| compound | space group | case | theory | remark | isotropic ²⁹Si hyperfine coupling a [MHz] | axial ²⁹Si hyperfine coupling b (A∥ = a + 2b) [MHz] |
|---|---|---|---|---|---|---|
| Si2N2O | Cmc21 | substitutional Cr impurity at the Si site, charge 0, spin 1, about C1 symmetry, nucleus: Si with 1 O at 1.62 Å and 3 N at 1.72 Å, 3.06 Å from the atom with the most spin | r²SCAN on HSE06 geometries | the isotropic part lacks core polarization | -13.3 | -1.18 |
| 4H-SiC | - | substitutional Ga impurity at the Si site neighboring a substitutional Be impurity at the Si site, 4H polytype, charge 0, spin 1/2, on the hexagonal site of Si and the hexagonal site of Si, about C1 symmetry, nucleus: Si with 4 C at 1.86 to 1.90 Å, 1.86 Å from the atom with the most spin | HSE06 hybrid DFT | not fully relaxed; probably depends on the cell's size; the isotropic part lacks core polarization | 13.2 | 0.24 |
| HfSiO4 | I41/amd | Si-on-Hf antisite neighboring a substitutional La impurity at the Hf site, charge -2, spin 1/2, about C1 symmetry, nucleus: Si with 3 O at 1.71 to 1.77 Å, part of the defect and with the most spin | DD-PBE0 on HSE06 geometries | the isotropic part lacks core polarization | -2490 | -52.0 |
| Si | - | interstitial Fe atom neighboring substitutional Au, charge +1, spin 1, about Cs symmetry, nucleus: Si with 4 Si at 2.34 to 2.36 Å, 5.93 Å from the atom with the most spin | PBEsol on HSE06 geometries | another electronic state than HSE06's; may be spin-contaminated; the isotropic part lacks core polarization | 4.22 | 1.47 |
| β-Si3N4 | P63/m | Al on Si's site next to Al on Si's site, charge -1, spin 1/2, about Cs symmetry, nucleus: Si with 4 N at 1.69 to 1.75 Å, 3.43 Å from the atom with the most spin, mean of 4 alike | PBEsol on HSE06 geometries | the isotropic part lacks core polarization | 3.75 | -0.41 |
| α-quartz SiO2 | P3221 | C on O's site next to interstitial Li, charge 0, spin 1/2, about C1 symmetry, nucleus: Si with 3 O at 1.61 to 1.62 Å and 1 C at 1.83 Å, 1.83 Å from the atom with the most spin | PBEsol on HSE06 geometries | the isotropic part lacks core polarization | 39.8 | -1.19 |
| zincblende SiGe | - | substitutional Cr impurity at the Si site, an ordered alloy, charge -1, spin 3/2, about C3v symmetry, nucleus: Si with 4 Ge at 2.40 Å, 7.85 Å from the atom with the most spin, mean of 6 alike | HSE06 hybrid DFT | may be spin-contaminated; the isotropic part lacks core polarization | 1.79 | 0.37 |
| C | Fd-3m | Si on C's site next to interstitial C, charge +1, spin 1/2, about Cs symmetry, nucleus: Si with 4 C at 1.74 to 1.78 Å, part of the defect, 2.33 Å from the atom with the most spin | HSE06 hybrid DFT | the isotropic part lacks core polarization | 0.55 | -1.31 |